Computed values

With HSE06, we obtain for neutral Va<sub>F</sub> (2-fold site) in Ag<sub>2</sub>AuGaF<sub>6</sub> (C2/m) (periodic cell with 30 atoms) a theoretical widest gap near the Fermi level of 1.255 eV and a theoretical gap between filled and empty levels of 0.000 eV.
With r2SCAN, we obtain for In<sub>Pt</sub> (next to 6 Se) in a sheet of ordered PtS<sub>0.5</sub>Se<sub>1.5</sub> (substitution level 1/12) a substitution energy of 0.51 eV.
With PBEsol, we obtain for Cd<sub>In</sub> (next to 4 As) in In<sub>5</sub>As<sub>3</sub>S<sub>3</sub> (Pm) (substitution level 1/15) (remark: doubtful) a net spin moment of the cell of 0.325 μB and a largest spin moment on one atom of 0.064 μB.
With HSE06, we obtain for a Sc<sub>2</sub>Rh<sub>3</sub>Ga(10-10) slab (P-3m1) (3.8 Å thin film) a theoretical band gap of 0.00 eV.
With PBEsol, we obtain for La2YLu3O9 (P3m1) a mean electronic relative permittivity of 4.732 and a long-wavelength refractive index (mean over directions) of 2.175.
With r²SCAN+rVV10, we obtain for a neutral Br vacancy (site 3 of 3) in Li2TlMnBr6 (P-1) (30-atom cell, from the pure elements) a formation energy of 1.10 eV.
With HSE06, we obtain for a MoPt<sub>2</sub>(100) slab (Immm) (6.9 Å thin film) (remark: doubtful: it includes the strain energy of another functional's geometry) a surface energy of 2.67 J/m2.
Calculations on Ag<sub>2</sub>InGaTe<sub>4</sub> (I-42m) with PET-OMat-S (machine-learned potential) yield a lowest optical phonon at the zone centre (negative if imaginary) of 33.88 cm⁻¹.
With PBEsol, we obtain for a (001) film of BaMgS2 (about 9 Å thick (on the ordered crystal's own axes), with Pb for the outermost Ba) a mean distance to the nearest neighbour of 2.589 Å, a height between the outermost atoms of 6.501 Å and a distance from a replaced site to the nearest atom of the rest of the film of 3.060 Å.
Calculations on Cr substituting for Ge in ilmenite-type ZnGeO3 (R-3) (1 in 8) with DD-r²SCANH yield a net spin moment of the cell of 2 μB and a largest spin moment on one atom of 2.097 μB.
With r²SCAN+D3(BJ), we obtain for a sheet of InGa3TeSe3 (Cm) (1 layer) (remark: doubtful) an electron affinity of 3.99 eV.
With DD-RSH-CAM, we obtain for beta-HgB<sub>4</sub>O<sub>7</sub> a theoretical gap between filled and empty levels of 5.114 eV.